Task: estimate the DFT (PBE) result for a sheet of TiSe2 (on the lattice of TiS2) (remark: doubtful: the gap is so narrow that the bands may be crossed or inverted).
Answer: calculated smallest direct gap 0.340 eV

Q: What does DFT (PBE) give for LuH2 (space group Fm-3m) (on the lattice of LaH2)?
A: The bulk modulus B$_{0}$ is 14 GPa.